InGaAlSb3 (space group Amm2), Zn substituting for Al, 1 in 4 by HSE06 → average DOS within approximately ±0.4 eV of the Fermi level 0.282 states/eV per atom
Nb5Si3 (space group P63/mcm) by HSE06 (remark: doubtful: the average over energy may be far from the value at the Fermi level itself, and can even change the other way) → average DOS within approximately ±0.4 eV of the Fermi level 0.509 states/eV per atom
Y<sub>4</sub>SnBi<sub>2</sub> (space group I-42d, no. 122), neutral C<sub>i</sub>, supercell of 28 atoms by r2SCAN → average DOS within approximately ±0.4 eV of the Fermi level 0.699 states/eV per atom
Y<sub>3</sub>Zn<sub>2</sub>Si<sub>4</sub> (space group C2/m, no. 12), neutral Y<sub>i</sub>, supercell of 27 atoms by vdW-DF → average DOS within approximately ±0.4 eV of the Fermi level 0.365 states/eV per atom
Ti4Ga2Sn3Ge3 (space group Cm) by OFR2 → average DOS within approximately ±0.4 eV of the Fermi level 0.411 states/eV per atom
CrB-type MnB, Be<sub>Mn</sub>, 1 of 12 replaced by r2SCAN → average DOS within approximately ±0.4 eV of the Fermi level 0.358 states/eV per atom, spin polarization near the Fermi level 0.97 %, cell spin magnetic moment 22.68 μ_B, largest atomic spin magnetic moment 2.313 μ_B
TiPt<sub>6</sub>Ga (space group P4/mmm, no. 123), neutral V<sub>Pt</sub> (next to 8 Pt and 4 Ti), supercell of 32 atoms by r2SCAN → average DOS within approximately ±0.4 eV of the Fermi level 0.459 states/eV per atom
Sr<sub>3</sub>NbFe<sub>2</sub>O<sub>9</sub> (space group P-3m1, no. 164), neutral V<sub>Sr</sub> (site 2 of 2), supercell of 45 atoms by PBEsol → average DOS within approximately ±0.4 eV of the Fermi level 0.251 states/eV per atom, spin polarization near the Fermi level -20.93 %, cell spin magnetic moment 20.39 μ_B, largest atomic spin magnetic moment 2.755 μ_B